Calculated properties

monoclinic Ba9Sr40Zn26 (P2/m, No. 10) by DFT (r2SCAN) -> average volume per atom 41.7 Å^3/atom
tetragonal Ti2Ag3 (I4/mmm, No. 139), spin polarisation off by DFT (r2SCAN) -> average volume per atom 17.2 Å^3/atom